Computed values

We ran r2SCAN+rVV10 with HSE06 band edges on a P-3m1 MgBe2N2(0001)/P6_3/mmc WSe2(0001) junction and found that its valence offset (film less substrate) is 0.159 eV and its conduction offset (film less substrate) is 4.17 eV.
When a P-43m Cu3TaTe4(110)/I-42d CuInSe2(110) junction is calculated with r2SCAN+rVV10 with HSE06 band edges, the valence offset (film less substrate) is 0.493 eV and the conduction offset (film less substrate) is 1.38 eV.
We ran r2SCAN+rVV10 with HSE06 band edges on a P6_3mc CdSe(0001)A/R-3 ZnGeO3(0001) junction and found that its valence offset (film less substrate) is 2.26 eV and its conduction offset (film less substrate) is -0.745 eV.
When a Pca2_1 HfO2(100)/I4/mmm Ba4As2O(001) junction is calculated with r2SCAN+rVV10 with HSE06 band edges, the valence offset (film less substrate) is -3.64 eV and the conduction offset (film less substrate) is 1.26 eV.
We ran r2SCAN+rVV10 with HSE06 band edges on F-43m AgI(110) on I-42d CuInSe2(110) and found that its valence offset (film less substrate) is -0.457 eV and its conduction offset (film less substrate) is 1.08 eV.
We ran r2SCAN+rVV10 with HSE06 band edges on a Cmcm Sr2Ta2O7(010)/P-4m2 InGaAs2(100) [zincblende (110)] junction and found that its valence offset (film less substrate) is -3.93 eV and its conduction offset (film less substrate) is -0.130 eV.
We ran r2SCAN+rVV10 with HSE06 band edges on a F-43m ZnTe(110)/Fm-3m PbS(100) junction, fit 2 and found that its valence offset (film less substrate) is 0.127 eV and its conduction offset (film less substrate) is 1.72 eV.
When a P4/nmm Bi2OS2(001)/I4/mcm BaTe2(101) junction is calculated with r2SCAN+rVV10 with HSE06 band edges, the valence offset (film less substrate) is -0.701 eV and the conduction offset (film less substrate) is -0.841 eV.
When a Pnma SrCaSi(001)/P4/mmm TlAlF4(001) junction is calculated with r2SCAN+rVV10 with HSE06 band edges, the valence offset (film less substrate) is 4.20 eV and the conduction offset (film less substrate) is -0.225 eV.
We ran r2SCAN+rVV10 with HSE06 band edges on a F-43m CdS(110)/P4mm BaTiO3(110) junction, fit 2 and found that its valence offset (film less substrate) is 1.28 eV and its conduction offset (film less substrate) is 0.103 eV.
We ran r2SCAN+rVV10 with HSE06 band edges on I41/a CaWO4(001) on I-4 Cu2ZnSnS4(100) and found that its valence offset (film less substrate) is -2.84 eV and its conduction offset (film less substrate) is 1.41 eV.
When Fm-3m CaO(100) on Pnnm CaBr2(100) is calculated with r2SCAN+rVV10 with HSE06 band edges, the valence offset (film less substrate) is 3.45 eV and the conduction offset (film less substrate) is 2.88 eV.
When a Cmcm BaZnOS(110)/P-4m2 CdZnTe2(100) [zincblende (110)] junction is calculated with r2SCAN+rVV10 with HSE06 band edges, the valence offset (film less substrate) is -0.354 eV and the conduction offset (film less substrate) is 1.50 eV.
When R3m RbIO3(11-20) on I-42d CuGaS2(110), fit 2 is calculated with r2SCAN+rVV10 with HSE06 band edges, the valence offset (film less substrate) is -1.89 eV and the conduction offset (film less substrate) is -0.484 eV.
When a Pa-3 PtP2(110)/Pnma LaFeO3(100) junction is calculated with r2SCAN+rVV10 with HSE06 band edges, the valence offset (film less substrate) is 1.65 eV and the conduction offset (film less substrate) is -0.251 eV.
We ran r2SCAN+rVV10 with HSE06 band edges on a Cc Cu2SiSe3(010)/Fd-3m Ge(110) junction and found that its valence offset (film less substrate) is -0.585 eV and its conduction offset (film less substrate) is 0.158 eV.
When Fd-3m ZnGa2O4(110) on P21/c SrBiO3(010) is calculated with r2SCAN+rVV10 with HSE06 band edges, the valence offset (film less substrate) is -1.26 eV and the conduction offset (film less substrate) is 2.07 eV.
We ran r2SCAN+rVV10 with HSE06 band edges on a P6_3/mmc WSe2(0001)/Fm-3m BaO(100) junction and found that its valence offset (film less substrate) is -0.215 eV and its conduction offset (film less substrate) is -2.03 eV.
We ran r2SCAN+rVV10 with HSE06 band edges on a C2/c LaNbO4(22-1)/I4/mcm TlInSe2(100) junction and found that its valence offset (film less substrate) is -2.71 eV and its conduction offset (film less substrate) is 1.60 eV.
When a Fdd2 Ba3P4(010)/Cmc2_1 SrBi2Ta2O9(100) junction is calculated with r2SCAN+rVV10 with HSE06 band edges, the valence offset (film less substrate) is 3.12 eV and the conduction offset (film less substrate) is 0.458 eV.
We ran r2SCAN+rVV10 with HSE06 band edges on R-3m TlErS2(0001) on Pbam Pb3O4(110) (remark: 4f levels left out) and found that its valence offset (film less substrate) is 1.46 eV and its conduction offset (film less substrate) is 1.53 eV.
When a Fdd2 Ba3P4(010)/R-3m NaErS2(0001) junction is calculated with r2SCAN+rVV10 with HSE06 band edges (remark: 4f levels left out), the valence offset (film less substrate) is 1.48 eV and the conduction offset (film less substrate) is -0.584 eV.
When an I-4 ZnIn2Se4(100)/Pm-3m PbTiO3(100) junction is calculated with r2SCAN+rVV10 with HSE06 band edges, the valence offset (film less substrate) is -0.914 eV and the conduction offset (film less substrate) is -1.80 eV.
We ran r2SCAN+rVV10 with HSE06 band edges on a C2/c NdB3O6(10-1)/P2_1/c Bi2O3(10-1) junction (remark: 4f levels left out) and found that its valence offset (film less substrate) is -1.90 eV and its conduction offset (film less substrate) is 2.49 eV.